DFT results

With HISS, we obtain for oxygen in place of carbon close to where SiO2 meets the polar surfaces of the 4H polytype of SiC (in 4H-SiC, 6.2 Å from interface 2 on the C face (000-1) facing SiO2, bonded to 4 Si) (remark: one site in one model; the same calculation in HSE06 missed its lab check) a transition level above valence band of 4H-SiC (+2/+1) of 2.39 eV and a transition level above valence band of 4H-SiC (+1/0) of 2.78 eV.